First-principles data

stepped Cu(100) with a single Cu adatom and a close-packed step having Ag at every second edge position / PBEsol (remark: the same calculation in r2SCAN+rVV10 missed its lab check on metal adatoms; the adatom is metastable, as it's lower once it enters or rearranges the surface; the added element's arrangement is assumed) / E_ads(step foot) relative to the gas-phase atom (negative = exothermic) -3.846 eV
a single Mo adatom at a close-packed step of Ir(100) / r2SCAN+rVV10 (remark: this method missed its lab check on metal adatoms) / E_ads(step foot) relative to the gas-phase atom (negative = exothermic) -6.489 eV